Computed values

We ran HSE06 on r²SCAN geometries on an O atom (bonded to 2 In, 1 Ga and 1 Zn at 1.94 to 2.32 Å) in InGaZnO$_4$ in a low-density amorphous state at 4.75 g/cm³ (defect-free, quenched sample 3) (remark: such values missed their lab check; a learned potential made the glass) and found that its electric quadrupole coupling constant C_Q of the O-17 nucleus is 1.93 MHz.